Calculated properties

Calculations on HgZnSSe (R3m) (+1% uniaxial strain along [0001]) with HSE06@PBE yield a calculated smallest direct gap of 1.176 eV.